Calculated properties

ZnO (space group P42/mnm, #136), +2% strain along the [001] axis, no transverse cell relaxation / PBE (remark: doubtful) / static relative permittivity: 10.8 [measured: unstrained ZnO (P63mc): static permittivity = 8.5 (300 K)]
WNbO4 (space group Cmmm, #65) / PBEsol / mean atomic volume: 11.3 A^3/atom
Al2LuLaO6 (space group I-42m, #121), uniaxial [001] strain of +3.6% / HSE06@PBE / calculated E_gap: 5.29 eV
Sn4S4SeTe3 (space group Pm, #6) / r2SCAN+D3(BJ) / DOS near E_F (about ±0.4 eV): 0.239 states/eV per atom
AlGaCO (space group P3m1, #156), uniaxial [0001] strain of +2.4% / LAK / calculated E_gap: 0.00 eV
Sn4SiGe5 (space group R3m) / r2SCAN / mean atomic volume: 27.3 A^3/atom
zincblende TiC / PBEsol / mass density: 3.864 g/cm3 / avg. NN distance r_NN: 2.029 Å / a-axis lattice constant: 4.687 Å / average nearest-neighbor distance at the 4-coordinate Ti site: 2.029 Å [measured: TiC (Fm-3m): density = 4.95 g/cm³]
Zn2Ga3AlO8 (space group R-3m), +0.75% biaxial strain in the (0001) plane / PET-OMat-S+D3(BJ) (machine-learned potential) / mean atomic volume: 10.5 A^3/atom
ZnCdTe2 (space group P-4m2, #115), ε_biax = -1.2% in the (110) plane / r2SCAN / conduction-band effective mass: 0.10 m_e
MoW2 (space group P-3m1, #164), (0001)-plane biaxial strain: +1.5%, cell clamped out of plane / WC / DOS near E_F (about ±0.2 eV): 0.511 states/eV per atom / ⟨v_F⟩: 7.635 10⁵ m/s
SnNaS2 (space group P4/mmm, #123) / PBE / DOS near E_F (about ±0.4 eV): 0.279 states/eV per atom
FeAgC2O6 (space group R-3, #148) / PBE (remark: not the ground state) / elastic stiffness coefficient c33: 66.24 GPa / elastic stiffness coefficient c44: 14.57 GPa / maximum site-projected spin moment: 3.808 μB
NiPtGe2 (space group Pmc21, #26), ε_biax = +2.4% in the (001) plane / PBE / DOS near E_F (about ±0.2 eV): 0.336 states/eV per atom / average in-plane stress (σ_xx + σ_yy)/2 (tensile > 0): 3.409 GPa
AlBNP (space group Pm) / r2SCAN / DOS near E_F (about ±0.2 eV): 0.086 states/eV per atom
Cs3BrI2 (space group P4/mmm, #123), ε_biax = +0.5% in the (001) plane / LDA / directionally averaged hole effective mass (harmonic mean): 1.047 m_e / E_strain: 0.247 meV per atom / average in-plane stress (σ_xx + σ_yy)/2 (tensile > 0): 0.190 GPa
Ti3NbN4 (space group P4/mmm), +2.4% uniaxial strain along [110], other dimensions held / GFN1-xTB (tight binding) / E_strain: 6.793 meV per atom / uniaxial stress (tension positive): 9.045 GPa